{"formula": "ordered ZnSe0.25S0.5Te0.25", "sg": "I-4, #82", "xc": "HISS+SOC", "remark": "doubtful: it includes the strain energy of another functional's geometry", "alloy formation enthalpy from the I-42m parent compounds Zn4Se3Te and Zn4S3Te [meV/atom]": -1.216}